Simulation summary

Crystal	Case	Method	Remark	Result
decomposition of CH3OH* to CH2OH* + H* over Mo(321) in the presence of coadsorbed cyclopentadienyl (Cp) at 2.4 nm⁻²	in-plane cell area 1.67 nm²	RPBE//rev-vdW-DF2	the layer has a lower arrangement that the search missed	reverse activation barrier from the separately adsorbed products 1.20 eV
SiH3Cl* → SiH3* + Cl*, Ni/Si-terminated NiSi(111), 0.6 iPr-dad nm⁻² precoverage	1.54 nm² cell, iPr-dad: 1,4-diisopropyl-1,4-diazabutadiene	rev-vdW-DF2	this method missed its lab check on clean surfaces' barriers; the saddle is mainly another motion than the bond's breaking; further bonds break past the saddle	reverse activation barrier from the separately adsorbed products 1.55 eV; saddle-point energy with respect to the gaseous reactant -0.24 eV
Cl–H bond scission in adsorbed HCl on Ru(0001) with a Cl precoverage of 6.9 × 10^14 cm⁻²	in-plane cell area 1.02 nm²	RPBE//rev-vdW-DF2	the saddle is mainly another motion than the bond's breaking	reverse activation barrier from the separately adsorbed products 0.84 eV